r2SCAN predicts that MnRh2Al4 [R-3m] has a bulk modulus of 151 GPa. r2SCAN+rVV10 predicts that In6As2Se5S [P1] has a bulk modulus of 33 GPa. r2SCAN+rVV10 predicts that NaMgGeSe<sub>3</sub> [C2/m] has a bulk modulus of 36 GPa. r2SCAN predicts that Ir<sub>2</sub>SnSb [P-6m2] has a bulk modulus of 177 GPa. r2SCAN+rVV10 gives Li<sub>2</sub>CdAs<sub>4</sub>O<sub>12</sub> [R-3] a bulk modulus of 128 GPa. r2SCAN gives ScMnP [Cmcm] a bulk modulus of 92 GPa. r2SCAN gives NaNi<sub>2</sub>Si<sub>2</sub> [I4/mmm] a bulk modulus of 100 GPa. r2SCAN gives Mg<sub>2</sub>V<sub>4</sub>O<sub>9</sub> [C2/c] a bulk modulus of 200 GPa. r2SCAN predicts that LiFe<sub>7</sub>Co<sub>16</sub>Sn<sub>7</sub>P [I4mm] has a bulk modulus of 179 GPa. r2SCAN predicts that skutterudite PrOs<sub>4</sub>As<sub>12</sub> has a bulk modulus of 144 GPa. r2SCAN+rVV10 predicts that CaInN [P6<sub>3</sub>mc] has a bulk modulus of 69 GPa. r2SCAN gives Mn<sub>2</sub>FePt<sub>5</sub> [P4/mmm] a bulk modulus of 210 GPa.